Computed values

tetragonal In₂O₅Pb₂ (space group P4/mmm, #123)
functional: AM05
volume: 15.8 A^3/atom

cubic ordered Cs₀.₅Rb₀.₅VN₂ (space group F4̄3m, #216)
functional: DFT (PBEsol)
volume: 17.6 A^3/atom

tetragonal AgMgZn (space group I4mm, #107)
functional: SCAN+rVV10
volume: 16.2 A^3/atom

tetragonal ordered Mg₀.₂Hg₀.₄Zn₀.₄Te (space group I4̄m2, #119)
functional: PET-MAD-S 1.6 (machine-learned potential)
volume: 32.2 A^3/atom

rhombohedral As₇BGa₅In (space group R3m, #160), uniaxial strain ∥ [0001]: -3%
functional: DFT (PBEsol)
volume: 21.7 A^3/atom

hexagonal P₂RhSc₆ (space group P6̄2m, #189)
functional: N12
volume: 18.1 A^3/atom

rhombohedral Pb₄Se₂Te₃Zn (space group R3m, #160)
functional: HISS
volume: 31.2 A^3/atom

Nb7Cr (space group Cmmm)
functional: optB88-vdW
volume: 17.2 A^3/atom

Co4P4SeS3 (space group R3)
functional: DFT (r2SCAN)
volume: 13.5 A^3/atom

rhombohedral F₆SrV (space group R3̄m, #166)
functional: revPBE0
volume: 13.5 A^3/atom

BaRh3B2 (space group P6/mmm), -2% biaxial strain in the (0001) plane
functional: DFT (PBEsol)
volume: 13.4 A^3/atom

tetragonal PbSe₅Sn₄ (space group I4/m, #87)
functional: DFT-LDA
volume: 26.0 A^3/atom